r2SCAN gives Ta2WSi6 (space group C222) an electrons per atom (filled shells, Ta 5d) of 4.5, a band centre from the Fermi level (filled shells, Ta 5d) of -3.29 eV, an electrons per atom (filled shells, W 5d) of 5.4, a band centre from the Fermi level (filled shells, W 5d) of -3.41 eV, an electrons per atom (filled shells, Si 3p) of 2.7 and a band centre from the Fermi level (filled shells, Si 3p) of -4.94 eV.

r2SCAN shifted to the HSE06 gap predicts that K3Li2HgF9 (space group P-3m1) has a refractive index at 589 nm (across c) of 1.82 and a refractive index at 589 nm (along c) of 1.26.

r2SCAN+U gives melilite Sr2CoGe2O7 an electrons per atom (filled shells, Co 3d) of 7.2, a band centre from the valence band top (filled shells, Co 3d) of -2.37 eV, an electrons per atom (filled shells, Ge 4s) of 0.5, a band centre from the valence band top (filled shells, Ge 4s) of -7.78 eV, an electrons per atom (filled shells, Ge 4p) of 1.0 and a band centre from the valence band top (filled shells, Ge 4p) of -4.86 eV.

r2SCAN gives cubic In1 Nb6 V1 (space group Pm-3, cubic) a nearest neighbours (Nb–Nb) of 2.52 Å, a nearest neighbours (Nb–V) of 2.91 Å and a nearest neighbours (Nb–In) of 2.95 Å.